First-principles data

We ran HSE06 ΔSCF on r2SCAN+rVV10 geometries on a surface O atom (bonded to H and Hf, and to Al of the adsorbate; donating an H bond to O; 0.2 Å below the adsorbate-free surface's top heavy atom) beside the adsorbed product of the step O-AlMe2* + H2O → O-AlMe(OH)* + CH4 (earlier: AlMe3 monomer binds at O-H and loses Me as CH4) on OH-terminated amorphous HfO2 (6.7 OH nm⁻²) (coverage 0.84 per nm²) (remark: its lab check passed, but had no case like this; one small patch, and a learned potential made the glass; the product may have lower forms) and found that its O 1s binding energy (referenced to the vacuum level of the adsorbate-free surface, calibrated to one measured line) is 536.28 eV and its binding energy offset of the oxygen 1s photoemission peak from the substrate's own peak is 1.93 eV.